formula; symmetry; case; theory; remark; result
α-Al2O3; R-3c; Hf on Al's site next to interstitial H, charge -2, atom: O with 2 Al at 1.75 to 1.79 Å and 1 Hf at 2.10 Å, 2.1 Å from the defect; r2SCAN ΔSCF; such values missed their lab check; "ΔBE(O 1s) vs. defect-free bulk -2.01 eV; O 1s BE shift due to initial-state effects, relative to the perfect lattice -1.73 eV; final-state relaxation contribution to the O 1s BE shift from the perfect-lattice value -0.28 eV"
uncoated NiAl(110) substrate; -; ordered monolayer of the thiol C10H5F17S (R-SH → RS* + ½ H2, R = 1H,1H,2H,2H-perfluorodecyl), molecular coverage 3.46 nm⁻², 2 per periodic cell; r2SCAN+rVV10 on rev-vdW-DF2 geometries; not checked against measurements; "grafting energy per molecule from the vapour onto the ungrafted surface (favourable when negative) -2.10 eV; substrate work function before coating 4.87 eV"